Sc7GaN8 (space group C2/m), neutral Ga-on-Sc antisite (site 2 of 4), 32-atom cell, from the pure elements
functional: DFT (PBEsol)
defect formation energy: 4.11 eV

Pt3Zn2, (0001) film, about 11 Å thick ({111} on the underlying cubic axes)
functional: WC
mean density of states in a window of roughly ±0.2 eV centred on EF: 0.498 states/eV per atom